{"compound": "Zn0.8125Mg0.1875O/Zn0.625Mg0.375O interface, pseudomorphic on GaN(0001)", "method": "HSE06+SOC", "remark": "this method failed a lab check: barrier for holes", "valence band lineup (first layer measured from the second layer) [eV]": 0.202}
{"compound": "Ba0.5Pb0.5ZrO3/Sr0.5Pb0.5HfO3 on Sr0.5Pb0.5HfO3(001)", "method": "a dielectric-dependent hybrid+SOC", "valence band lineup (first layer measured from the second layer) [eV]": -0.190, "calculated Eg(first layer) [eV]": 4.21, "calculated Eg(second layer) [eV]": 4.27}
{"compound": "Ba0.5Sr0.5Sn0.5Ge0.5O3/Ba0.5Sr0.5TiO3 on Ba0.5Sr0.5Sn0.5Ge0.5O3(001)", "method": "a dielectric-dependent hybrid+SOC", "valence band lineup (first layer measured from the second layer) [eV]": -0.526, "calculated Eg(first layer) [eV]": 2.72, "calculated Eg(second layer) [eV]": 3.25}
{"compound": "Ge/Zn0.875Mg0.125S0.125Se0.875 interface, pseudomorphic on GaAs(110)", "method": "HSE06+SOC", "valence band lineup (first layer measured from the second layer) [eV]": 1.70, "calculated Eg(first layer) [eV]": 0.711, "calculated Eg(second layer) [eV]": 2.49}
{"compound": "ZnO/Mg0.375Cd0.25Zn0.375O interface, pseudomorphic on ZnO(10−10)", "method": "HSE06+SOC", "remark": "this method failed a lab check: barrier for holes", "valence band lineup (first layer measured from the second layer) [eV]": 0.357}
{"compound": "Ge/GaP interface, pseudomorphic on In0.25Ga0.75P(110)", "experiment": "the interface of Ge with GaP: valence band offset = 0.8 eV (Ge's edge is the higher, photoemission)", "method": "HSE06+SOC", "valence band lineup (first layer measured from the second layer) [eV]": 1.13, "calculated Eg(first layer) [eV]": 0.561, "calculated Eg(second layer) [eV]": 2.10}
{"compound": "Al0.8125Ga0.1875N/AlN on AlN(0001)", "method": "HSE06+SOC", "remark": "this method failed a lab check: barrier for holes", "valence band lineup (first layer measured from the second layer) [eV]": 0.0885}
{"compound": "Al0.5625Ga0.4375Sb/InP0.375Sb0.625 on InP0.375Sb0.625(001)", "method": "HSE06+SOC", "valence band lineup (first layer measured from the second layer) [eV]": 0.0424, "calculated Eg(first layer) [eV]": 0.987}
{"compound": "β-AlGa0.5In0.5O3/β-AlGaO3 interface, pseudomorphic on β-Ga2O3(−201)", "method": "a dielectric-dependent hybrid+SOC", "remark": "this method failed a lab check: barrier for holes", "valence band lineup (first layer measured from the second layer) [eV]": 0.406}
{"compound": "Mg0.0625Zn0.9375Se/Ge interface, pseudomorphic on GaAs(110)", "method": "HSE06+SOC", "valence band lineup (first layer measured from the second layer) [eV]": -1.61, "calculated Eg(first layer) [eV]": 2.37, "calculated Eg(second layer) [eV]": 0.711}
{"compound": "β-Al1.25Ga0.75O3/β-AlGaO3 on β-Al1.25Ga0.75O3(−201)", "method": "a dielectric-dependent hybrid+SOC", "remark": "this method failed a lab check: barrier for holes", "valence band lineup (first layer measured from the second layer) [eV]": -0.0986}
{"compound": "β-Al0.25Ga1.75O3/β-AlIn0.5Ga0.5O3 on β-AlIn0.5Ga0.5O3(001)", "method": "a dielectric-dependent hybrid+SOC", "remark": "this method failed a lab check: barrier for holes", "valence band lineup (first layer measured from the second layer) [eV]": 0.0447}
{"compound": "KSbO3/KSb0.25Nb0.75O3 interface, pseudomorphic on SrTiO3(001)", "method": "a dielectric-dependent hybrid+SOC", "valence band lineup (first layer measured from the second layer) [eV]": -0.104, "calculated Eg(first layer) [eV]": 1.44, "calculated Eg(second layer) [eV]": 3.34}
{"compound": "CaHfO3/LaSc0.75Ga0.25O3 interface, pseudomorphic on SrTiO3(001)", "method": "a dielectric-dependent hybrid+SOC", "valence band lineup (first layer measured from the second layer) [eV]": -0.463, "calculated Eg(first layer) [eV]": 6.71, "calculated Eg(second layer) [eV]": 6.41}
{"compound": "In0.0625Al0.9375N/AlN on AlN(0001)", "method": "HSE06+SOC", "remark": "this method failed a lab check: barrier for holes", "valence band lineup (first layer measured from the second layer) [eV]": 0.182}
{"compound": "Ga0.9375Al0.0625N/Ga0.75In0.25N interface, pseudomorphic on GaN(10−10)", "method": "HSE06+SOC", "remark": "this method failed a lab check: barrier for holes", "valence band lineup (first layer measured from the second layer) [eV]": -0.232}